Calculated properties

When Ni2Cu3Zn4 (C2/m) is calculated with r²SCAN, the electric field gradient V$_{zz}$ at Ni is 1.87 ×10²¹ V/m², the asymmetry parameter of the electric field gradient at Ni is 0.37, the magnitude of e²qQ/h at the Ni site is 7.31 MHz and the Ni NQR frequency ν$_{NQR}$ (highest line) is 3.74 MHz. We ran r2SCAN+rVV10 on Mo1 Nb2 Te6 (C2/m, monoclinic) and found that its electric field gradient V$_{zz}$ at Nb is -6.79 ×10²¹ V/m², its asymmetry parameter of the electric field gradient at Nb is 0.44, its magnitude of e²qQ/h at the Nb site is 52.5 MHz, its Nb NQR frequency ν$_{NQR}$ (highest line) is 8.61 MHz, its electric field gradient V$_{zz}$ at Mo is -9.41 ×10²¹ V/m² and its asymmetry parameter of the electric field gradient at Mo is 0.52.